First-principles data

Calculations on the etch step (*O)2SiF2 + CF3(g) → (*O)SiF2• + *OCF3 (CF3• breaking the Si-O back bond, from the O side; once the site has reacted with 1 HF) on a-SiO2 with 4.1 F/nm² (Si site, starting bonds (Å): F 1.56, F 1.57, O 1.60, O 1.60, cell 1.45 nm²) with transition-state theory on r²SCAN+rVV10 (remark: this method missed its lab check on barriers; one patch of a glass that a learned potential made; one site of one small amorphous model; semilocal DFT tends to lower or remove radicals' barriers; the surface is metastable, as it has a lower form) yield a log10 of the surface reaction rate constant in s⁻¹ at 25 °C, from the adsorbed state of -47.4, a log10 of the surface reaction rate constant in s⁻¹ at 250 °C, from the adsorbed state of -22.0 and a log10 of the surface reaction rate constant in s⁻¹ at 600 °C, from the adsorbed state of -8.4.